r2SCAN gives a Ga atom (bonded to 5 O; 4.00 Å from the defect) at an O vacancy holding one H (charge +1; as H on metal; the missing O was bonded to 1 Ga and 3 Zn; nearest metals Zn at 1.8 Å, Zn at 1.9 Å, Zn at 2.6 Å, Ga at 3.0 Å and In at 3.4 Å) in amorphous-phase InGaZnO4 (remark: such values missed their lab check; a learned potential made the glass; the sign means little, as η is near 1) a quadrupole coupling C_Q of ⁷¹Ga of 10.8 MHz and a field-gradient asymmetry η of 0.98.